Computed values

tetragonal CrMn2Si (110) surface (space group #123), 7.9 Å film; TASK (remark: doubtful); magnetic moment: 1.66 Bohr magnetons per atom
Sc4Ta2B3C (space group P1); MS-B86bl (remark: doubtful: it includes the strain energy of another functional's geometry); E_f: -0.30 eV atom⁻¹
cubic Ba2LaFeO6 (space group #225); GW (G0W0@r2SCAN); calculated max. energy gap near E_F: 1.756 eV; calculated energy gap between occupied and unoccupied states: 1.756 eV
trigonal ordered In0.5Ga0.5F3 (space group #163), neutral H interstitial, 48-atom cell, from the pure elements; DFT-LDA (remark: doubtful: it includes the strain energy of another functional's geometry); E_form: 0.44 eV
hexagonal Mo2Ru3Co3 (space group #187), Mo-site Nb (site 2 of 2), 1 in 6; HSE06 hybrid DFT; density of electronic states g(E) within roughly 0.4 eV on either side of the Fermi level: 0.476 states/eV per atom
cubic Ti3Ir (space group #225); PET-OMAD-S (machine-learned potential); K_0: 162 GPa
monoclinic ordered Mg0.5Hg0.5Se (space group #11); evGW0@r2SCAN; calculated max. energy gap near E_F: 1.357 eV; calculated energy gap between occupied and unoccupied states: 1.357 eV
tetragonal NbMo5Ir2 (space group #115), neutral Mo monovacancy (site 2 of 2), 32-atom cell; r2SCAN meta-GGA; average outward breathing displacement of the defect's nearest neighbours: -0.049 Å; maximum atomic displacement in the host lattice: 0.154 Å